First-principles data

Formula	Space group	Case	Theory	Remark	Result	experiment
Fe$_{2}$F$_{7}$	Imma	-	r2SCAN+U	-	theoretical min. direct gap 1.75 eV	-
TlGeTaO$_{5}$	C2/c	-	r²SCAN	-	magnetic moment per atom 0.00 Bohr magnetons per atom	-
B-Ta$_{2}$O$_{5}$	C2/c	-	r2SCANh	-	magnetic moment per atom 0.00 Bohr magnetons per atom	-
Sc2Ge2O7	Fd-3m	(331) surface	r2SCAN+rVV10	may be polar	specific surface energy 1.84 J/m^2	-
Ag$_{2}$ZnSiTe$_{4}$	I$\bar{4}$	-	HSE06+D3	-	enthalpy of formation -0.20 eV per atom	-
Tb$_{12}$CuAl$_{4}$	Im$\bar{3}$m	-	r²SCAN	-	density ρ 7.55 g/cm³; N(E$_{F}$) 1.023 per eV per atom	-
LaNiSb$_{2}$	P4/nmm	-	r²SCAN	-	magnetic moment per atom 0.00 Bohr magnetons per atom	-
CO$_{2}$ phase III	-	-	HSE	-	theoretical min. direct gap 8.75 eV	-
Li$_{2}$Hf$_{3}$N$_{4}$	R$\bar{3}$m	-	r²SCAN	-	rigidity modulus 145 GPa; tensile modulus 346 GPa	-
TiWC2	P63/mmc	spin-orbit: if heavy	Ziman's formula (on r2SCAN's electron-phonon coupling, with PBEsol's spin-orbit correction)	-	phonon-limited TCR at 300 K (r2SCAN, including any SOC correction) 0.489 % per K	-
CdAlSbSe	R3m	temperature: 600, bands: hse06, carriers: holes, doping: 19	AMSET without the carriers' screening of phonons (r2SCAN's bands fitted to HSE06's, with spin-orbit coupling)	-	AMSET-calculated hole mobility μ$_{h}$ at 600 K 65 cm²/(V s); second-best-axis μ$_{p}$ at 600 K computed with AMSET 94 cm²/(V s); POP share of the total hole scattering rate at 600 K (pure crystal) 93 %; polar optical phonon scattering rate of holes in the pure crystal at 600 K 69.3 per ps; AMSET-calculated mobility at 600 K for a hole concentration of 10¹⁹ cm⁻³ 46 cm²/(V s); AMSET-predicted p-type electrical conductivity at a carrier density of 10¹⁹ cm⁻³ and T = 600 K 74 S/cm	-
ZrI$_{2}$	P6$_{3}$/mmc	start: HSE06	G0W0@HSE06	-	minimum direct G0W0 band gap (HSE06 starting point) 1.54 eV; E$_{g}$^dir − E$_{g}$ (HSE06+G0W0) 0.74 eV	ZrI2 (α (β-MoTe2 type), P21/m): band gap 0.1 eV (approximate, electrical)